| crystal | symmetry | functional | result |
|---|---|---|---|
| Sr(SeH)I | P63mc | r2SCAN+rVV10 | EFG V_zz (Sr) 5.36 ×10²¹ V/m²; Sr quadrupolar asymmetry parameter η_Q 0.00; absolute value of eQV_zz/h at the strontium nucleus 39.5 MHz; position of the highest-frequency peak in the strontium NQR spectrum 6.58 MHz; EFG V_zz (H) 1.81 ×10²¹ V/m²; H quadrupolar asymmetry parameter η_Q 0.00 |
| Sr₂Rh₅Cu₁₂ | No. 166 | DFT (r2SCAN) | EFG V_zz (Sr) -0.66 ×10²¹ V/m²; Sr quadrupolar asymmetry parameter η_Q 0.00; absolute value of eQV_zz/h at the strontium nucleus 4.84 MHz; position of the highest-frequency peak in the strontium NQR spectrum 0.807 MHz |
| Mg₂Rh₂AgZn₅ | No. 127 | DFT (r2SCAN) | EFG V_zz (Ag) -0.94 ×10²¹ V/m²; Ag quadrupolar asymmetry parameter η_Q 0.00 |
| Cu2BrCl3 | C2/m | r2SCAN+U+rVV10 | EFG V_zz (Br) -24.6 ×10²¹ V/m²; Br quadrupolar asymmetry parameter η_Q 0.03; absolute value of eQV_zz/h at the bromine nucleus 184 MHz; position of the highest-frequency peak in the bromine NQR spectrum 92.0 MHz |